When interstitial zirconium diffusion in alpha-quartz GeO2 [P3_121] (path: the lowest for long-range travel along one line, charge +4) is calculated with PBEsol (remark: not checked against measurements), the migration barrier is 0.92 eV.
We ran optB86b-vdW on r2SCAN geometries on germanium diffusion by exchange with a vacancy in VN [P-6m2] (substituting for V, as a complex with a vacant V site) (remark: not checked against measurements; a structure wasn't relaxed in its final electronic state; activation energies built on it missed their lab check) and found that its Em in the (001) plane is 2.71 eV, its upper bound on the 3D migration barrier is 2.95 eV and its maximum saddle-point energy of the dopant-moving jumps, with the lowest dopant–vacancy pair as zero is 0.46 eV.